DFT results

gray tin (elemental tin) | revPBE (remark: doubtful: it includes the strain energy of another functional's geometry) | total energy relative to the beta-tin structure: -64.40 meV atom⁻¹